{"compound": "Y2Rh5AlB2", "space_group": "P4/mbm", "method": "r2SCAN", "interband imaginary permittivity ε″ at 0.5 eV": 66, "interband imaginary permittivity ε″ at 0.75 eV": 33, "interband imaginary permittivity ε″ at 1 eV": 23, "interband imaginary permittivity ε″ at 1.25 eV": 19, "interband imaginary permittivity ε″ at 1.5 eV": 18, "interband imaginary permittivity ε″ at 2 eV": 18}